[r2SCAN] SrMgPtGa₂ [C2], Ca incorporated on the Sr sublattice, site fraction 1/5: electronic density of states near the Fermi level (within about 0.4 eV) = 0.468 states/eV per atom
[rMS-RPBEl] Mg3Ru3Ga2B [P-62m], neutral Mg-on-Ru antisite, 27-atom cell: electronic density of states near the Fermi level (within about 0.4 eV) = 0.365 states/eV per atom
[LDA] WGe2 [Fmmm]: electronic density of states near the Fermi level (within about 0.4 eV) = 0.281 states/eV per atom
[r2SCAN] ZrTi₄Se₁₀ [P3̄m1]: electronic density of states near the Fermi level (within about 0.4 eV) = 0.290 states/eV per atom
[optB88-vdW] bcc molybdenum: electronic density of states near the Fermi level (within about 0.4 eV) = 0.708 states/eV per atom
[HSEsol] HfIrAl₂ [Cmcm]: electronic density of states near the Fermi level (within about 0.4 eV) = 0.344 states/eV per atom
[optPBE-vdW] YPdGa₂ [Cmcm]: electronic density of states near the Fermi level (within about 0.4 eV) = 0.438 states/eV per atom
[HSE06] Ba₂HfFeO₆ [Fm3̄m]: electronic density of states near the Fermi level (within about 0.4 eV) = 0.129 states/eV per atom, spin polarization P close to the Fermi level = 99.47 %, maximum spin magnetic moment on a single atom = 3.780 μ_B
[HSE06] Pd₁₄CuBi [Amm2], neutral antisite Cu on the Pd sublattice (site 2 of 7), supercell size: 32 atoms: electronic density of states near the Fermi level (within about 0.4 eV) = 0.856 states/eV per atom
[HSE06] HfIrGe [Pnma], neutral Hf-site vacancy, supercell size: 24 atoms: electronic density of states near the Fermi level (within about 0.4 eV) = 0.322 states/eV per atom
[HSE06] Sc4Rh3Cu [P4/mmm]: electronic density of states near the Fermi level (within about 0.4 eV) = 0.337 states/eV per atom
[rev-vdW-DF2] Nb₂W₂S₅Se₃ [Pm], As incorporated on the S sublattice (site 2 of 5), site fraction 1/10: electronic density of states near the Fermi level (within about 0.4 eV) = 0.529 states/eV per atom
[HSE03] Nb₆Al₇ [R3̄m]: electronic density of states near the Fermi level (within about 0.4 eV) = 0.514 states/eV per atom
[AM05] K₂ScRuO₆ [Fm3̄m], La incorporated on the Sc sublattice, site fraction 1/4: electronic density of states near the Fermi level (within about 0.4 eV) = 0.424 states/eV per atom
[vdW-DF-C09] Ti₄P₃ [I4̄3d], neutral antisite P on the Ti sublattice, supercell size: 28 atoms: electronic density of states near the Fermi level (within about 0.4 eV) = 0.612 states/eV per atom
[PBEsol] Ti₂FeIr [Fm3̄m], Ni incorporated on the Fe sublattice, site fraction 1/8: electronic density of states near the Fermi level (within about 0.4 eV) = 0.770 states/eV per atom, maximum spin magnetic moment on a single atom = 1.206 μ_B
[vdW-DF3-opt2] Zr₅Ge₄ [P6₃/mcm], Hf incorporated on the Zr sublattice (7-fold site), site fraction 1/20: electronic density of states near the Fermi level (within about 0.4 eV) = 0.533 states/eV per atom
[r2SCAN] Cs₂OsCl₅Br [I4mm], S incorporated on the Br sublattice, site fraction 1/4 (remark: doubtful: the cells may differ in a second way, such as a distortion that only some of them made, so their differences needn't come from the stated change): electronic density of states near the Fermi level (within about 0.4 eV) = 0.267 states/eV per atom, spin polarization P close to the Fermi level = -95.50 %
[r²SCAN+SOC] Ti₃HfCN₃ [Amm2], neutral C-site vacancy, supercell size: 32 atoms: electronic density of states near the Fermi level (within about 0.4 eV) = 0.379 states/eV per atom
[SCAN] cubic perovskite BaMoO₃, Ge incorporated on the Mo sublattice, 25% Ge doping: electronic density of states near the Fermi level (within about 0.4 eV) = 0.323 states/eV per atom
[PBEsol] CaPt4P2 [P42/mnm], neutral Ca-on-Pt antisite, 28-atom cell: electronic density of states near the Fermi level (within about 0.4 eV) = 0.431 states/eV per atom
[r²SCAN+SOC] Ru2CuZn9 [P4/mmm], neutral Ru-on-Zn antisite (site 4 of 4), 48-atom cell: electronic density of states near the Fermi level (within about 0.4 eV) = 0.434 states/eV per atom
[HSE06] Ti₂WNi [P4/mmm], neutral W-site vacancy, supercell size: 32 atoms: electronic density of states near the Fermi level (within about 0.4 eV) = 0.661 states/eV per atom
[r2SCAN] BaCaMgZn [F4̄3m], neutral antisite Ca on the Mg sublattice, supercell size: 32 atoms: electronic density of states near the Fermi level (within about 0.4 eV) = 0.839 states/eV per atom